First-principles data

According to r2SCAN meta-GGA, V2Nb3Te4 (C2/m) (without spin polarization) has a density of 7.25 g/cm³, an E_coh per atom of 4.60 eV per atom and a density of states at the Fermi energy of 0.471 per eV per atom.
At the LDA against the same mixture level, Co4LaB (P6/mmm) (compare: mixture) shows a LDA energy relative to the mixture of competing phases of -5 meV per atom.